Simulation summary

orthorhombic RbO (space group Immm, #71), with the lattice vectors of CsO by DFT-LDA → electron effective mass 0.74 m0
NaAsTe2 (space group R-3m) by DFT-LDA → electron effective mass 0.11 m0
orthorhombic Li$_3$VS$_2$Se$_2$ (space group Cmm2, #35) by HSE → electron effective mass 2.08 m0
trigonal CaBeZnTe$_3$ (space group P3m1, #156) by r²SCAN → electron effective mass 0.18 m0
In2Ga5P6Sb (space group R3m) by HSE → electron effective mass 0.11 m0
SrCaMgPBi (space group Cmc21) by GGA-PBEsol → electron effective mass 0.29 m0
monoclinic AsSeBr (space group P2$_1$/m, #11) by DFT-LDA → electron effective mass 0.21 m0
monoclinic ordered Mg$_{0.25}$Hg$_{0.75}$S$_{0.5}$Se$_{0.25}$Te$_{0.25}$ (space group Cm, #8) by PBEsol+D3(BJ) (remark: doubtful: it relaxed to a cell whose proportions differ from the given one's by over 8%) → electron effective mass 0.05 m0
MgCd3SeTe3 (space group P3m1) by r²SCAN → electron effective mass 0.14 m0
monoclinic CsKScBiSe$_4$ (space group P2/m, #10) by WC → electron effective mass 0.38 m0
trigonal ordered ZrS$_{1.5}$Se$_{0.5}$ (space group P$\bar{3}$m1, #164) by rVV10 → electron effective mass 0.49 m0
monoclinic ordered Ba$_{0.5}$Sr$_{1.5}$MgSb$_{1.5}$As$_{0.5}$ (space group Cm, #8) by r²SCAN → electron effective mass 0.36 m0
monoclinic MgSb$_2$O$_6$ (space group C2/m, #12) by r2SCAN+D3(BJ) → electron effective mass 0.32 m0
tetragonal KBO$_2$ (space group I$\bar{4}$2d, #122) by r²SCAN → electron effective mass 0.49 m0
Cd2GeO4 (space group I-42m) by r2SCAN+D3(BJ)-ATM → electron effective mass 0.28 m0; vs experiment: Cd2GeO4 (amorphous): electron mass = 0.33 m_e
tetragonal Li$_3$AsO$_4$ (space group I$\bar{4}$2m, #121) by HSE → electron effective mass 0.56 m0
cubic Na$_2$LiMoF$_6$ (space group Fm$\bar{3}$m, #225) by r²SCAN → electron effective mass 0.59 m0
tetragonal ordered Rb$_{0.25}$K$_{0.75}$NaS (space group I4mm, #107) by AM05 → electron effective mass 0.30 m0
triclinic ordered CaBr$_{0.5}$Cl$_{3.5}$ (space group P1, #1) by optB88-vdW (remark: doubtful) → electron effective mass 1.14 m0
In2SSe2 (space group Imm2) by TASK → electron effective mass 0.24 m0
tetragonal Ag$_2$HgGeSe$_4$ (space group I$\bar{4}$, #82) by HISS → electron effective mass 0.11 m0
triclinic NaAgHgSiSeTe$_3$ (space group P1, #1) by SG4 → electron effective mass 0.13 m0
trigonal Na$_2$KAt$_3$ (space group P$\bar{3}$m1, #164) by r2SCAN+SOC → electron effective mass 0.22 m0
tetragonal CsLiCdTe$_2$ (space group I$\bar{4}$m2, #119) by WC → electron effective mass 0.16 m0